1. the aqueous cleavage of the Si-C bond of Si(OH)3-CH2F (a cluster model of a low-k film, as made or after a plasma) by OH⁻, 3 further explicit waters, etchant at 1 mol/L, associative path: ωB97M-V/SMD//B3LYP-D4 (remark: this method missed its lab check) gas-phase electronic term ΔE‡_gas of the Gibbs energy of activation at 25 °C 56.3 kJ/mol, continuum solvation contribution to the Gibbs energy of activation at 25 °C 38.9 kJ/mol, zero-point energy contribution to the Gibbs free energy of activation at 25 °C -0.8 kJ/mol, thermal enthalpy component of the free energy barrier at 25 °C -2.7 kJ/mol, contribution of the entropy of activation to ΔG‡ at 25 °C (−TΔS‡) 7.8 kJ/mol
2. the aqueous oxidation of the Cd-Se bond of Cd(OH)(H2O)2-SeH (a cluster model of CdSe) by H2O2, 3 further explicit waters, etchant at 1 mol/L, multistep oxidation: ωB97M-V/SMD//B3LYP-D4 (remark: this method missed its lab check; probably too high, as this functional overestimates saddles with a long O-O bond; the metal has fewer neighbors than in many solids, so may react far more easily than its film; the metal may hold too few waters; ωB97M-V's barriers on metals are below measured ones) gas-phase electronic term ΔE‡_gas of the Gibbs energy of activation at 25 °C 165.9 kJ/mol, continuum solvation contribution to the Gibbs energy of activation at 25 °C -41.5 kJ/mol, zero-point energy contribution to the Gibbs free energy of activation at 25 °C -9.2 kJ/mol, thermal enthalpy component of the free energy barrier at 25 °C 1.1 kJ/mol, contribution of the entropy of activation to ΔG‡ at 25 °C (−TΔS‡) -0.9 kJ/mol
3. hydrolysis of the Si–O bond of Si(OH)3-OH in aqueous solution, no further explicit waters, etchant at 1 mol/L, associative path: ωB97M-V/SMD//B3LYP-D4 (remark: this method missed its lab check) gas-phase electronic term ΔE‡_gas of the Gibbs energy of activation at 25 °C 83.6 kJ/mol, continuum solvation contribution to the Gibbs energy of activation at 25 °C 23.9 kJ/mol, zero-point energy contribution to the Gibbs free energy of activation at 25 °C 4.4 kJ/mol, thermal enthalpy component of the free energy barrier at 25 °C -5.2 kJ/mol, contribution of the entropy of activation to ΔG‡ at 25 °C (−TΔS‡) 32.9 kJ/mol
4. HF2⁻-mediated Si–P bond cleavage in Si(OH)3–PH2 in water, a cluster model of phosphorus-doped silicon, 3 further explicit waters, etchant at 1 mol/L, associative path: ωB97M-V/SMD//B3LYP-D4 (remark: this method missed its lab check) gas-phase electronic term ΔE‡_gas of the Gibbs energy of activation at 25 °C -103.2 kJ/mol, continuum solvation contribution to the Gibbs energy of activation at 25 °C 82.2 kJ/mol, zero-point energy contribution to the Gibbs free energy of activation at 25 °C 14.6 kJ/mol, thermal enthalpy component of the free energy barrier at 25 °C -0.7 kJ/mol, contribution of the entropy of activation to ΔG‡ at 25 °C (−TΔS‡) 52.6 kJ/mol